* amorphous SiO2 with 4.1 OH per 100 Å² of surface, tetrakis(ethylmethylamido)hafnium adsorbed on a full inhibitor layer of trimethoxy(propyl)silane (bound by Si(nPr)(OMe)3 + H* → SiC5H13O2* + CH4O; 2.8 per nm²), less one molecule per cell,, supercell area 1.45 nm², p_gas = 10 Pa: transition-state theory on HSE06-D3(BJ)//r2SCAN+rVV10 (remark: not checked against measurements; crowded by its periodic images; one patch of a glass that a learned potential made; the slab has a lower form; with estimated vibrations) log10 of the equilibrium fractional coverage by the intact molecule, ignoring reactions (250 °C) -6.3